Q: What does DD-r2SCAN give for an In dopant on a Sn site paired with a Nb dopant on a Sn site in rutile SnO₂ [No. 136] (ground-state structure at each charge state q) (remark: the supercell may bias an open shell's anisotropy; not checked against measurements)?
A: The slope of the formation energy with tensile biaxial strain in the (001) plane (charge +1, Fermi level at the valence band top) is -61 meV/% and the slope of the formation energy with tensile strain under uniaxial stress along [100] (charge +1, Fermi level at the valence band top) is -12 meV/%.

Q: What does DD-r2SCAN give for Ga on In's site next to Mo on In's site in bixbyite In2O3 [Ia-3] (in its lowest form at each charge) (remark: the supercell may bias an open shell's anisotropy; not checked against measurements)?
A: The slope of the formation energy with tensile biaxial strain in the (001) plane (charge +1, Fermi level at the valence band top, minimum over orientations) is 125 meV/%, the slope of the formation energy with tensile biaxial strain in the (001) plane (charge +1, Fermi level at the valence band top, maximum over orientations) is 143 meV/%, the slope of the formation energy with tensile strain under uniaxial stress along [110] (charge +1, Fermi level at the valence band top, minimum over orientations) is 33 meV/% and the slope of the formation energy with tensile strain under uniaxial stress along [110] (charge +1, Fermi level at the valence band top, maximum over orientations) is 62 meV/%.